Relaxed structures from a DFT study of these cases:
- the reaction Y* + F* + CH3OH(g) → Y(OCH3)* + HF(g) at a top Y atom (originally bonded to 3 O and 3 F) on fluorinated bixbyite Y2O3(111), with 3.1 F per nm²
- the reaction Y(OCH3)* + 2 F* → Y vacancy + YF2(OCH3)(g) at a top Y atom (originally bonded to 3 O and 3 F) on fluorinated bixbyite Y2O3(111), with 3.1 F per nm²
- the reaction Y* + 3 F* → Y vacancy + YF3(g) at a top Y atom (originally bonded to 3 O and 3 F) on fluorinated bixbyite Y2O3(111), with 3.1 F per nm²
- the reaction Y* + 3 F* + CH3OH(g) → Y vacancy + YF2(OCH3)(g) + HF(g) at a top Y atom (originally bonded to 3 O and 3 F) on fluorinated bixbyite Y2O3(111), with 3.1 F per nm²
- the reaction Y* + F* + Si(CH3)3(OCH3)(g) → Y(OCH3)* + SiF(CH3)3(g) at a top Y atom (originally bonded to 3 O and 3 F) on fluorinated bixbyite Y2O3(111), with 3.1 F per nm²
- the reaction Y* + 3 F* + Si(CH3)3(OCH3)(g) → Y vacancy + YF2(OCH3)(g) + SiF(CH3)3(g) at a top Y atom (originally bonded to 3 O and 3 F) on fluorinated bixbyite Y2O3(111), with 3.1 F per nm²
- a top Y atom (originally bonded to 3 O and 3 F) carrying 1 OCH3 (the surface has 1 F fewer) on fluorinated bixbyite Y2O3(111), with 3.1 F per nm²

They can include metastable forms and reference structures, such as a clean host or a free molecule. Learned potentials proposed many of the starting structures, and made any amorphous part.

A slab (CF11H3O67Y48), relaxed in r2SCAN+rVV10 with the first 43 atoms held:
130
Lattice="14.9658 0 0 -7.4829 12.9608 0 0 0 27.5" pbc="T T F"
F 4.047 0.017 6.001
F 12.923 3.493 6
F 5.474 9.456 6.006
F 0.049 6.609 6.212
F -1.782 9.61 6.212
F 1.732 9.696 6.212
O 3.622 6.319 6.573
O -3.82 6.661 6.574
O 0.197 12.935 6.573
O 10.936 0.109 6.799
O 9.258 3.16 6.781
O 2.113 3.43 6.799
O 5.593 3.358 6.781
O 7.597 6.435 6.781
O 9.4 9.412 6.8
Y -1.973 5.538 7.064
Y 3.67 8.479 7.064
Y -1.698 11.896 7.064
Y 3.773 2.04 7.223
Y 7.346 2.067 7.154
Y 11.31 2.242 7.223
Y 9.499 5.325 7.154
Y 5.602 5.561 7.154
Y 7.366 8.671 7.223
Y 0 8.637 7.348
Y 1.765 5.469 7.401
Y -3.626 8.694 7.401
Y 1.86 11.75 7.401
Y 0.272 2.369 7.498
Y -5.563 11.536 7.499
Y 5.291 12.004 7.497
O 1.866 0.789 7.745
O 13.347 1.215 7.743
O 7.237 10.947 7.746
O 5.519 0.789 8.097
O 11.52 4.381 8.097
O -0.263 4.499 8.07
O 5.409 7.783 8.095
O 3.713 10.479 8.072
O -3.451 10.934 8.072
O -1.658 7.551 8.281
O 1.77 7.746 8.28
O -0.112 10.617 8.281
O 7.582 2.317 9.301
O 5.699 5.232 9.301
O 9.166 5.406 9.301
O 11.036 1.946 9.459
O 3.652 2.425 9.462
O 7.759 8.582 9.462
O 2.039 5.151 9.616
O -4.039 8.616 9.619
O 2 12.147 9.619
O 0.249 2.142 9.714
O -5.75 11.669 9.719
O 5.5 12.1 9.716
Y 2.117 0.933 10.094
Y 13.096 1.364 10.091
Y 7.234 10.657 10.099
Y 5.633 1.336 10.188
Y 10.99 4.208 10.187
Y 5.825 7.41 10.188
Y 0.002 4.321 10.294
Y 7.483 4.318 10.349
Y -3.741 10.793 10.299
Y 3.737 10.8 10.298
Y 9.146 1.226 10.458
Y 3.972 4.424 10.463
Y 1.874 7.278 10.509
Y 9.33 7.305 10.461
Y -2.112 7.693 10.512
Y 0.239 10.94 10.511
O -0.237 6.486 10.883
O 1.981 9.506 10.883
O -1.743 9.919 10.885
O 4.027 0.013 10.996
O 12.938 3.48 10.985
O 5.479 9.461 10.994
O 7.209 0.057 11.174
O 11.311 6.21 11.175
O 3.93 6.687 11.174
O 5.79 3.223 11.377
O 9.277 3.4 11.378
O 7.382 6.33 11.378
O 13.185 0.877 12.317
O 1.638 1.107 12.322
O 7.608 10.972 12.332
O 9.558 0.855 12.55
O 0.271 4.128 12.506
O -4.036 10.653 12.519
O 3.763 11.123 12.52
O 3.449 4.262 12.557
O 9.45 7.844 12.554
O 1.63 7.443 12.839
O -1.844 7.822 12.842
O 0.221 10.646 12.843
Y -0.232 6.247 13.115
Y 2.183 9.62 13.111
Y -1.945 10.034 13.115
Y -1.754 3.156 13.195
Y 5.625 9.854 13.202
Y -3.866 12.9 13.202
Y -0.003 0.008 13.254
Y 3.646 6.403 13.402
Y -3.754 6.596 13.404
Y 0.111 12.914 13.403
Y 11.309 0.149 13.545
Y 1.949 3.08 13.547
Y 9.366 3.063 13.529
Y 5.455 3.317 13.527
Y 7.63 6.571 13.529
Y 9.177 9.715 13.547
O -2.084 5.199 13.822
O 4.021 8.545 13.814
O -1.931 12.166 13.812
O 7.364 2.191 13.89
O 9.39 5.275 13.892
O 5.701 5.487 13.895
O 3.804 1.963 14.06
O 11.364 2.303 14.077
O 7.285 8.676 14.064
F 5.749 11.902 14.406
F -5.697 11.992 14.402
O -0.055 2.015 14.519
F 1.905 5.187 14.575
F -3.953 8.684 14.576
F 2.017 12.056 14.581
C -0.337 2.096 15.916
H 13.552 2.21 16.095
H -0.002 1.194 16.44
H 0.168 2.956 16.372
